DFT results

antiferrodistortive SrTiO₃, Ru replacing Ti, charge +2, spin 1, about C1 symmetry, nucleus: Ru with 6 O at 1.86 to 1.97 Å, part of the defect and with the most spin
functional: r²SCAN on HSE06 geometries
remark: not checked against measurements; some of the distortion may be the host's own
quadrupolar coupling constant of ruthenium-101: -69.9 MHz